compound  space group  case  theory  result
Na2CdSTe  P3m1  N substituting for S, 25% N  AM05  computed energy of the lowest unoccupied state relative to the highest occupied state 0.000 eV
PdSnSe4  C2/m  Te substituting for Se (next to 2 Pd and 1 Sn), 1 in 24  LDA  computed energy of the lowest unoccupied state relative to the highest occupied state 0.000 eV
InSbSnS  R3m  Ga substituting for In, 1 in 8  PBEsol  computed energy of the lowest unoccupied state relative to the highest occupied state 0.000 eV
MnUBa2O6  Fm-3m, No. 225  -  r²SCAN0  computed energy of the lowest unoccupied state relative to the highest occupied state 2.700 eV; largest local spin magnetic moment μ_spin 4.126 Bohr magnetons